PBEsol gives potassium-site strontium in KNbO3 (space group P4mm) (1/8 substitution) (remark: doubtful) a substitutional energy of -2.60 eV.

PBEsol predicts that SrCa5Nb2O8 (space group I4/mmm) (remark: doubtful) has an electronic DOS in a window of about ±0.4 eV centered on the Fermi energy of 0.396 states/eV per atom.

r2SCAN predicts that a neutral missing oxygen atom (6-fold site) in A-La2O3 (30-atom supercell, O-rich conditions) has a formation enthalpy of 6.59 eV.

PBEsol gives tin-site lead (site 1 of 2) in Ni2CuSn (space group Amm2) (1/8 substitution) an electronic DOS in a window of about ±0.4 eV centered on the Fermi energy of 0.626 states/eV per atom.

MACE-MPA-0 (machine-learned potential) predicts that TiIrO3 (space group R3c) has a K0 of 265 GPa.

BLYP predicts that the (11-20) surface of Ga3Al2P4As (space group R3m) (7.9 Å film) has an EA of 3.62 eV.

PBEsol gives selenium-site phosphorus in ZrTiCSe (space group R3m) (1/7 substitution) a substitutional energy of 0.41 eV.

PW91 gives a (110)-oriented surface of Hf2Pd (space group I4/mmm) (11.5 Å slab) an electronic DOS in a window of about ±0.2 eV centered on the Fermi energy of 0.785 states/eV per atom.

PBEsol predicts that a (100)-oriented surface of HfTiN (space group Cmmm) (3.5 Å slab) has a work function Φ of 3.85 eV.

MACE-MPA-0 (machine-learned potential) predicts that Zn4TeSSe2 (space group Pm) has a mean atomic volume of 24.2 Å3/atom.

PBEsol gives tin-site aluminum in Cd2SnS2Se (space group I4mm) (1/5 substitution) a substitutional energy of -1.18 eV.

PBE predicts that Fe3NiAs8 (space group P2/m) has a mean atomic volume of 15.6 Å3/atom.

RPBE predicts that a (10-10)-oriented surface of omega-Ti (12.9 Å slab) has an electronic DOS in a window of about ±0.2 eV centered on the Fermi energy of 1.406 states/eV per atom.

PBEsol predicts that gallium-site beryllium (site 2 of 6) in Ga3As2Sb (space group Cm) (8.33% Be substitution) has an a-axis length of 13.52 Å, a lattice parameter b of 4.028 Å, a unit cell dimension c of 11.63 Å, an average distance from the impurity site to the 4 nearest atoms of 2.323 Å and a per-atom volume change ΔV/V0 of -2.710 %.

PBEsol gives the (100) surface of BaFe2PAs (space group I4mm) (5.8 Å film) (remark: doubtful) a work function Φ of 3.72 eV.

r2SCAN gives Ga7AsSb6 (space group R3m) an electronic DOS in a window of about ±0.4 eV centered on the Fermi energy of 0.024 states/eV per atom.

PBE predicts that a (110)-oriented surface of cubic GaN (8.0 Å slab) has a calculated minimum direct band gap of 1.515 eV. Experimentally, bulk GaN (zincblende, F-43m) has a band gap of 3.3 eV (0 K, direct).

PBEsol predicts that a (11-20)-oriented surface of CrFeSeTe (space group P3m1) (5.8 Å slab) has an avg. NN distance rNN of 2.387 Å, a slab thickness between the outermost nuclei of 5.052 Å and a separation of the closest pair of atoms of 2.145 Å.

PET-OMat-S (machine-learned potential) predicts that Si2GeC (space group P-4m2) has a mean atomic volume of 15.3 Å3/atom.

r²SCAN+D3(BJ) predicts that neutral antisite selenium on the sulfur sublattice in Hf2SSe2Te (space group Pm) (24-atom simulation cell) has an average nearest-neighbor outward relaxation at the defect site of 0.022 Å and a displacement d_max of the most displaced host atom of 0.027 Å.

PBEsol gives In3Al2N5 (space group Cm) a mean In–neighbor distance (4 nearest neighbors) of 2.147 Å.

PBE predicts that the (110) surface of ScAlN2 (space group P4/mmm) (4.3 Å film) has an EA of 2.51 eV.

PBEsol gives Y3InGa3AlN8 (space group C222) (remark: doubtful: the cell and its end members may not have kept one structure) a mixing energy relative to Y3In4AlN8 and Y3Ga4AlN8 in the C222 structure of -0.481 meV per atom.

PET-MAD-S 1.6+D3(BJ) (machine-learned potential) gives a sheet of Pt4Tl2Bi3I3 (space group Cm) (1 layer) a cleavage energy of 0.43 J m-2.